Simulation summary

When Pt3SiGe [Cmcm] is calculated with r2SCAN-L (remark: doubtful: it includes the strain energy of another functional's geometry), the formation energy per atom is -0.47 eV per atom.
We ran SevenNet-0 (machine-learned potential) on ZnSiO3 ilmenite and found that its formation energy per atom is -2.16 eV per atom. Experimentally, ZnSiO3 (phase not stated) has a formation enthalpy of -1260 kJ/mol (298 K).
When monoclinic LuScSi2O7 [C2] is calculated with r2SCAN, the formation energy per atom is -3.47 eV per atom.
We ran LDA on tetragonal BaNi2Ga2 [I4/mmm] (remark: doubtful: it includes the strain energy of another functional's geometry) and found that its formation energy per atom is -0.25 eV per atom.
We ran HSE06 on tetragonal Cd2SnSiAs4 [I-42m] and found that its formation energy per atom is -0.16 eV per atom.
When full-Heusler TaRu2Al is calculated with BLYP, the formation energy per atom is -0.73 eV per atom.
We ran rMS-RPBEl on monoclinic MgAgSe2O6 [C2/m] and found that its formation energy per atom is -0.90 eV per atom.
When Ba2CdIn2O6 [C2/m] is calculated with BEEF-vdW, the formation energy per atom is -1.72 eV per atom.
We ran SG4 on tetragonal CdHg2MgTe4 [I-4] and found that its formation energy per atom is -0.32 eV per atom.
When ScPdAs [F-43m] is calculated with SCAN, the formation energy per atom is -1.19 eV per atom.
We ran vdW-DF-cx on ZrWTiN2 [Cc] (remark: doubtful: it includes the strain energy of another functional's geometry) and found that its formation energy per atom is -1.43 eV per atom.
When cubic MgScCu4 [F-43m] is calculated with OFR2, the formation energy per atom is -0.23 eV per atom.